| Compound | System | Method | Remark | ¹⁷O C_Q [MHz] | ηQ |
|---|---|---|---|---|---|
| low-density a-InGaZnO₄ (ρ = 5.53 g/cm³) | O atom (bonded to 3 In and 1 Ga; 3.38 Å from the defect) at interstitial H (charge -1; as H on metal; nearest metals In at 1.8 Å, In at 2.1 Å, Zn at 2.9 Å, In at 3.4 Å and In at 3.5 Å) | r²SCAN | such values missed their lab check; a learned potential made the glass; usually not the lowest form at this charge | -2.73 | 0.12 |